First-principles data

formula; space group; system; method; result
rubidium potassium cobalt hydride Rb2KCoH6; Fm-3m; (110) facet, 11.7 Å thin film; DFT-HSE06; surface energy 0.39 J/m²
D022 Pd3In; -; rhodium dopant on a palladium site (site 2 of 2), sublattice concentration 1/24; optPBE-vdW; density of states within about 0.4 eV of the Fermi level 0.668 states/eV per atom